RbTl2I3 (P-3m1) / r2SCAN meta-GGA / energy of formation -1.1 eV/atom
Cs6SnO (R3m) / r2SCAN+rVV10 / energy of formation -0.5 eV/atom